First-principles data

Formula, Symmetry, Theory, Result
C19H15N3O2, P-1, r²SCAN+rVV10 shifted to the HSE06 gap, "index of refraction at 589 nm along a principal axis tilted 44° from a 1.66; 589 nm refractive index along an indicatrix axis inclined at 51° to b 2.13; refractive index (589 nm, 32° from c) 2.26"
Na2CeBr6, P-31c, r²SCAN+rVV10 shifted to the HSE06 gap, no(589 nm) 2.03; refractive index for 589 nm light polarised parallel to the c-axis 2.01
Ca4GeN4, P-1, r²SCAN shifted to the HSE06 gap, "589 nm refractive index along an indicatrix axis inclined at 12° to b 2.39; refractive index (589 nm, 28° from c) 2.44; refractive index (589 nm, nearly ⊥ bc plane) 2.47"
C8H18N3S3V, P21, r²SCAN+rVV10 shifted to the HSE06 gap, "nb(589 nm) 1.91; index of refraction at 589 nm along a principal axis tilted 31° from a 1.93; refractive index (589 nm, 32° from c) 2.11"